DFT-HSE06 gives substitutional Ag on the Pb site in PbTi3O7 [P2_1/m, no. 11] (sublattice concentration 1/4) a lattice parameter a of 6.571 angstrom, a b lattice parameter of 3.754 angstrom, a c lattice constant of 10.80 angstrom, a mean dopant–neighbour distance over the 5 closest atoms of 2.270 angstrom and a change in cell volume per atom of -0.735 %.